Crystal & Symmetry & Method & Energy of formation [eV per atom] & experiment \\
\hline
geikielite (MgTiO3) & R-3 & HSE06 hybrid DFT & -3.10 & formation enthalpy -1573 kJ/mol (geikielite, rhombohedral, 298 K) \\
CeRu2Si2 & I4/mmm & OFR2 & -0.85 & - \\
monoclinic CuHg(SeO3)2 & P2_1/c & DFT (PBEsol) & -0.70 & - \\
defect chalcopyrite cadmium indium telluride & - & HSE06+D3 & -0.42 & - \\
CaTiSiO5 & C2/c & revTPSS & -3.10 & CaTiSiO5 (sphene): formation enthalpy -2603 kJ/mol (298.15 K) \\
orthorhombic chromium(III) oxychloride (CrOCl) & Pmmn & r2SCANh & -2.09 & formation enthalpy -566.47 kJ/mol (298 K) \\
CsCl-type cesium auride & - & revPBE & -0.38 & - \\
tetragonal mercurous fluoride (HgF) & I4/mmm & r2SCAN meta-GGA & -1.34 & formation enthalpy -497 kJ/mol for Hg2F2, or -1.29 eV/atom (298 K) \\